First-principles data

Crystal; Space group; Case; Theory; Remark; Result
LaNbSi; P4/nmm; -; r2SCAN; -; resistivity times mean free path along worst axis 59.3 ×10⁻¹⁶ Ω m²
Mo38Si31W18Ni13 metallic glass; -; -; r2SCAN; a learned potential made the glass; Young's modulus 189.401 GPa
La5Si3 on InGaAs2(001); -; -; r2SCAN with HSE06 band edges; this method failed its lab check; "electron barrier -0.38 eV; hole barrier 0.90 eV"
TlFeO3; Pnma; -; r2SCAN + SOC; -; "orbital moments (spins along c, Fe) 0.017 μB; orbital moments (spins along a, Fe) 0.017 μB"
CsHgBr3; P3_121; -; r2SCAN+rVV10; -; "field gradient Vzz (Hg) -32.2 ×10²¹ V/m²; field gradient's asymmetry (Hg) 0.17"
8H-zinc(II) sulfide; P6_3mc; p-type carriers; HSE06 + SOC; -; "Seebeck coefficient at 600 K (doping 1e+18 per cm³) 660 μV/K; Seebeck coefficient at 600 K (doping 1e+19 per cm³) 463 μV/K; Seebeck coefficient at 600 K (doping 1e+20 per cm³) 272 μV/K"
BiCuW2O8; P-1; Nb on W's site, in the growth that favours it most; r2SCAN with HSE06 band edges; further charges may be stable; formation energy with Fermi level in mid gap -0.37 eV
SrCa2Al2; C2/m; -; r2SCAN; -; "states at the Fermi level per eV per atom of its element (Sr 4d) 0.64; states at the Fermi level per eV per atom of its element (Ca 3d) 0.50; states at the Fermi level per eV per atom of its element (Al 3p) 0.54"